| crystal | case | theory | remark | log10 γ (reaction probability per gas-phase collision with the surface, no blocking by the layer, 300 °C) |
|---|---|---|---|---|
| MoF6(ads) → MoF5(ads) + F(ads) on Mo(110) at a F precoverage of 10.7 nm⁻² | slab area 1.12 × 10⁻¹⁴ cm² per cell | harmonic transition-state theory on optB88-vdW//rev-vdW-DF2 | the same calculation in rev-vdW-DF2 missed its lab check on clean surfaces' barriers; the layer has a lower arrangement that the search missed; the layer rearranges into a higher form than its reference, and a lower one may exist; any barrier to entering the layer is left out; DFT didn't follow the whole path; may be too fast, as any rise to the separated fragments isn't counted | 0.0 |
| reaction Ru(EtCp)(dmpd)* → Ru(cyclo[C(CHCH3)CHCHCHCH])(dmpd)* + H* on Ru(0001) precovered with 0.6 dmpd per nm² | 1.59 nm² cell, dmpd: 2,4-dimethylpentadienyl | harmonic transition-state theory on RPBE//rev-vdW-DF2 | any barrier to entering the layer is left out; may be too fast, as any rise to the separated fragments isn't counted | -17.3 |